DFT results

atomic fluorine adsorbed as a layer on Mo(321), surface cell area 1.11 nm² by optB88-vdW//rev-vdW-DF2 -> E_f per adsorbate at 17.1 nm⁻² (average, referenced to F2(g)) -3.87 eV, E_f per adsorbate at 18.0 nm⁻² (average, referenced to F2(g)) -3.80 eV